With PBEsol on HSE06 geometries, we obtain for C on Al's site next to a vacancy of Al in α-Al2O3 (space group R-3c) (charge -1, spin 1/2, about C1 symmetry, nucleus: Al with 6 O at 1.83 to 1.98 Å, 1.93 Å from the atom with the most spin) (remark: the isotropic part lacks core polarization) an isotropic hyperfine parameter a for ²⁷Al of -13.0 MHz and a ²⁷Al anisotropic hyperfine constant b (A∥ = a + 2b) of 0.97 MHz.

Calculations on B on Al's site in wurtzite AlN (space group P63mc) (charge +1, spin 1/2, about Cs symmetry, nucleus: Al with 4 N at 1.86 to 1.88 Å, 1.88 Å from the atom with the most spin, mean of 2 alike) with HSE06 (remark: the isotropic part lacks core polarization) yield an isotropic hyperfine parameter a for ²⁷Al of -28.1 MHz and a ²⁷Al anisotropic hyperfine constant b (A∥ = a + 2b) of 1.23 MHz.